First-principles data

When a neutral N vacancy defect (site 2 of 4) in Sc2InN3 (P-3m1, No. 164) (36-atom simulation cell, with respect to the elemental phases) is calculated with PET-OMat-S (machine-learned potential), the defect formation energy is 1.19 eV.

We ran DFT (PBE) on a (1 1 0) slab of AlFe2Si (Fm-3m, No. 225) (t_film = 7.9 Å) (remark: doubtful) and found that its density of states within about 0.2 eV of the Fermi level is 1.216 states/eV per atom.

We ran DFT (PBE) on Sb substituting for Se in RbLuSe2 (R-3m) (1 in 14) and found that its net spin moment of the cell is 0.998 μB and its largest spin moment on one atom is 0.227 μB.

When a (1 1 0) slab of NaAgCl2 (P4/mmm, No. 123) (t_film = 11.0 Å) is calculated with DFT (PBE) (remark: doubtful: it includes the strain energy of another functional's geometry), the surface energy is 0.09 J/m².

We ran rVV10 on Ge4STeSe2 (Pm, No. 6) (remark: doubtful: the cell and its end members may not have kept one structure) and found that its energy of mixing from Ge4SSe3 and Ge4STe3 in the Pm structure is 16.96 meV/atom.

When In-site Si (site 2 of 2) in InGaB2P2Sb2 (P3m1, No. 156) (16.7% Si doping) is calculated with DFT (LDA), the lattice constant a is 3.761 Å, the lattice constant c is 25.59 Å, the mean distance from the doped site to its 3 nearest neighbours is 2.232 Å and the change in volume per atom is -0.962 %.

We ran optB88-vdW on a sheet of HfS3 (P21/m) (1 layer) and found that its hole mass (harmonic mean over directions) is 0.459 m_e.

We ran DFT (PBEsol) on Cu3InGa2S3Se3 (P31m, No. 157) and found that its energy of formation is -0.40 eV per atom.

We ran revTPSS on a 2D sheet of tungsten diselenide and found that its calculated widest gap near the Fermi level is 1.687 eV and its calculated gap between filled and empty levels is 1.687 eV.

When neutral S on the Se site in Zn3S2Se (R3m, No. 160) (24-atom simulation cell, with respect to the elemental phases) is calculated with DFT (PBE) (remark: doubtful: it includes the strain energy of another functional's geometry), the defect formation energy is -0.49 eV.

We ran DFT (PBE) on La2Pd4Ga3Al3 (P6/mmm, No. 191) (remark: doubtful: it includes the strain energy of another functional's geometry) and found that its energy of formation is -0.79 eV per atom.

We ran DFT (PBEsol) on a (10-10) slab of diplatinum silicide (P-62m, No. 189) (t_film = 11.2 Å) and found that its density of states within about 0.2 eV of the Fermi level is 0.268 states/eV per atom.

When Ti3Mo3Al2C4 (P3m1, No. 156) is calculated with DFT (PBE), the elastic constant C33 is 344.1 GPa, the elastic constant C44 is 146.3 GPa and the Poisson's ratio (Hill average) is 0.228.

When a (1 1 0) slab of TiNbC2 (P4/mmm, No. 123) (t_film = 4.4 Å) is calculated with DFT (PBEsol), the calculated band gap is 0.00 eV.

We ran DFT (PBE) on a neutral Ge interstitial in Sn2Si4CGe5 (P1, No. 1) (24-atom simulation cell, with respect to the elemental phases) and found that its defect formation energy is 2.53 eV.

When Fe2RhCo (Cmcm, No. 63) is calculated with DFT (PBE), the density of states within about 0.2 eV of the Fermi level is 0.913 states/eV per atom, the spin polarisation near the Fermi level is -72.52 % and the largest spin moment on one atom is 2.953 μB.

When a 2D sheet of MoSSe (P-3m1, No. 164) (2L) is calculated with optB88-vdW, the electron affinity is 3.96 eV.

When C-site P (site 1 of 3) in Ta4VC5 (R-3m, No. 166) (6.67% P doping) is calculated with DFT (PBE), the density of states within about 0.4 eV of the Fermi level is 0.408 states/eV per atom.

When the (100) surface of HfZrO4 (I-4m2) (4.0 Å film) is calculated with MACE-MPA-0 (machine-learned potential), the surface energy is 0.79 J/m².

We ran RPBE on the (11-20) surface of wurtzite AlAs (P63mc) (16.2 Å film) and found that its electron affinity is 3.52 eV. Experiment gives AlAs (zincblende, F-43m) an electron affinity of 3.51 eV (298 K).

When a (1 0 0) slab of TiCoNiSi2 (I-4m2, No. 119) (t_film = 5.4 Å) is calculated with DFT (PBE) (remark: doubtful: it includes the strain energy of another functional's geometry), the surface energy is 2.26 J/m².

We ran DFT (PBE) on a neutral Sc-on-Sr antisite in SrSc2HfGe2 (I4mm) (30-atom cell, from the pure elements) and found that its defect formation energy is -0.57 eV.

We ran DFT (PBEsol) on the (100) surface of LaSbTe (P4/nmm) (4.4 Å film) (remark: doubtful: the gap is so narrow that the bands may be crossed or inverted) and found that its calculated band gap is 0.03 eV.

When Mg7Ge7C2N12 (R-3) (far pair) is calculated with DFT (r2SCAN), the net spin moment of the cell is 2 μB and the largest spin moment on one atom is 0.236 μB.